At the harmonic transition-state theory on r²SCAN+rVV10//rev-vdW-DF2 level, HI_ads + O_ads -> OH_ads + I_ads on t-MoSi$_{2}$(112) (Si-terminated) (remark: the same calculation in rev-vdW-DF2 missed its lab check on barriers; the surface itself rearranges) shows a log10 of the forward rate constant in s⁻¹ at 200 °C, per site at unit coverages of 12.8, a log10 of the forward rate constant in s⁻¹ at 300 °C, per site at unit coverages of 12.6, a log10 of the forward rate constant in s⁻¹ at 400 °C, per site at unit coverages of 12.4 and a log10 of the backward rate constant in site⁻¹ s⁻¹ at 300 °C and unit coverages of -3.3. At the r²SCAN on r²SCAN+rVV10 geometries level, intact adsorbed SiMe3(NMe2) on clean (0001) surface of β-Si$_{3}$N$_{4}$ (adsorbed at a surface density of 0.67 × 10¹⁴ per cm²) (remark: the surface is metastable, as it has a lower form; at best metastable, as a reacted form is lower) shows an adsorbate-induced VL shift vs. the surface before adsorption of -1.18 eV. According to r²SCAN, an O atom (bonded to 3 In and 1 Zn; 3.12 Å from the defect) (the higher in coupling of 2 such) at an O vacancy holding one H (charge +1; as H on metal; the missing O was bonded to 3 In and 1 Zn; nearest metals In at 2.0 Å, In at 2.4 Å, In at 2.5 Å, Zn at 2.9 Å and In at 3.4 Å) in amorphous InGaZnO_x (In/Ga/Zn molar ratio 5/1/3) (remark: such values missed their lab check; a learned potential made the glass; the structure isn't a minimum in HSE06) has an oxygen-17 quadrupolar coupling C_Q of 1.44 MHz and an EFG tensor asymmetry of 0.51. At the r²SCAN level, cleavage on the (001) plane of Ga2O3 (C2/m) (β-gallia-type structure, axes b < c < a, β = 104°, cut between atomic planes 0.71 Å apart, with O outermost on both sides) shows a cohesive stress at a rigid separation of 0.15 Å of 19.0 GPa, a cohesive stress at a rigid separation of 0.3 Å of 29.0 GPa, a cohesive stress at a rigid separation of 0.45 Å of 33.6 GPa, a cohesive stress at a rigid separation of 0.54 Å of 34.7 GPa, a cohesive stress at a rigid separation of 0.6 Å of 34.0 GPa and a cohesive stress at a rigid separation of 0.8 Å of 31.1 GPa. At the transition-state theory on HSE06-D3(BJ)//r²SCAN+rVV10 level, the reaction O-H* + Hf(NMe2)4 → O-Hf(NMe2)3* + HNMe2 (first ligand exchange) on hydroxylated MgO(111), with 13.1 bridging OH per nm² (0.91 nm² cell) (remark: r2SCAN+rVV10 missed its lab check on barriers; crowded by its periodic images) shows a log10 of the rate constant in s⁻¹ from the adsorbed state at 100 °C of 8.9, a log10 of the rate constant in s⁻¹ from the adsorbed state at 200 °C of 9.6, a log10 of the rate constant in s⁻¹ from the adsorbed state at 300 °C of 10.0 and a log10 of the rate constant in s⁻¹ from the adsorbed state at 400 °C of 10.3. At the RPBE ΔSCF on r²SCAN+rVV10 geometries level, a surface Ta atom (bonded to 4 N, and to N of the adsorbate; 0.5 Å below the adsorbate-free surface's top heavy atom) beside intact adsorbed HfCp(NMe2)3 on distorted form of the adsorbate-free c-TaN(100) surface (adsorbed at a surface density of 0.65 × 10¹⁴ per cm²) (remark: its lab check passed, but had no case like this; the thin slab distorts; the surface is metastable, as it has a lower form; the slab is probably too thin, so it may be 0.4 eV off; a bond of the surface opens) shows a Ta 4f7/2 CLS relative to the substrate component of -0.64 eV. According to r²SCAN ΔSCF on r²SCAN+rVV10 geometries, a C atom (bonded to 2 H and 2 C; 2.5 Å above the adsorbate-free surface's top heavy atom) of intact adsorbed Ru(EtCp)2 on O-covered Ir(111) (0.25 ML, fcc sites, 2×2) (adsorbed at a surface density of 0.98 × 10¹⁴ per cm²) (remark: its lab check passed, but had no case like this; partly dissociated, with a bond stretched by over 18%; the hole is probably overscreened in this small cell) has an E$_{B}$(C 1s) (E$_{F}$ = 0, calibrated to one experimental line) of 284.73 eV. According to r²SCAN, the V_Si–B complex in NiSi (#62) (B coordination: 6 Ni + 2 Si, vacancy E$_{f}$ included, B ref.: B$_{2}$H$_{6}$ with H$_{2}$ evolved, Si ref.: pure element) (remark: not checked against measurements) has a solution energy without ZPE correction of 1.51 eV and an E$_{sol}$ (with ZPE) of 1.13 eV.